DFT results

the Na2InGaSe4(100) surface (I-4, no. 82) (6.7 Å film) was studied in HSEsol, where its ionization potential equals 5.93 eV.

A substitutional Co impurity at the Mn site in Mn2Ni5Si (Pbam, no. 55) (1 in 8) was studied in PBEsol, where its density of states within about 0.4 eV of the Fermi level equals 0.763 states/eV per atom, its spin polarisation near the Fermi level equals -17.44 %, its net spin moment of the cell equals 33.99 μB and its largest spin moment on one atom equals 3.228 μB.

As substituting for Ga in Mo2Ga2C (P63/mmc) (1 in 16) was studied in PBEsol, where its density of states within about 0.4 eV of the Fermi level equals 0.416 states/eV per atom.

the Y4ZnGa3(010) surface (Imm2, no. 44) (6.4 Å film) was studied in r²SCAN, where its work function equals 3.36 eV.

Within MACE-MPA-0 (machine-learned potential), the MgSbSe2I(010) surface (C2/m, no. 12) (4.0 Å film) is found to have a surface energy of 0.16 J/m².

Within PBEsol, the Hf2Ni2Zn3(100) surface (C2/m, no. 12) (8.2 Å film) is found to have a work function of 3.90 eV.

Within r²SCAN, the Fe3Pt(100) surface (I4/mmm, no. 139) (5.5 Å film) is found to have a density of states within about 0.2 eV of the Fermi level of 0.848 states/eV per atom, a spin polarisation near the Fermi level of -62.90 % and a largest spin moment on one atom of 3.330 μB.

A film with its surfaces parallel to the (11-20) planes of ordered Mg0.25Zn0.75Te (about 11 Å thick, with O for the outermost Te) was studied in HSE06, where its calculated band gap equals 2.69 eV.

CaRhBi (Pnma, no. 62) was studied in PET-OMAD-S (machine-learned potential), where its lowest optical phonon at the zone centre (negative if imaginary) equals 29.05 cm⁻¹.

the Zr3Al2(100) surface (P42/mnm, no. 136) (3.8 Å film) was studied in vdW-DF2, where its work function equals 4.11 eV.

the LaGa3Al(100) surface (I4mm, no. 107) (9.0 Å film) was studied in HSE06 (remark: doubtful: it includes the strain energy of another functional's geometry), where its surface energy equals 0.65 J/m².

Within HSE06, LaH2F (P63mc, no. 186) is found to have a density of 5.285 g/cm³, a mean distance to the nearest neighbour of 2.351 Å, a mean distance from F to its 9 nearest neighbours of 2.585 Å and a mean distance from H to its 9 nearest neighbours of 2.510 Å.

A neutral Au-on-Ge antisite in SrAuAl4Ge2 (R-3m) (32-atom cell) was studied in r²SCAN, where its density of states within about 0.4 eV of the Fermi level equals 0.221 states/eV per atom.

Within r²SCAN, a substitutional Ge impurity at the Bi site (site 1 of 2) in La4Bi3Te (I4/mmm, no. 139) (1 in 12) is found to have a substitution energy of 0.49 eV.

Within HSE06, Y2HfO5 (Cmcm) is found to have a calculated band gap of 5.81 eV.

A substitutional Ir impurity at the Mg site in ilmenite MgTiO3 (1 in 8) was studied in rSCAN, where its net spin moment of the cell equals 1 μB and its largest spin moment on one atom equals 0.230 μB.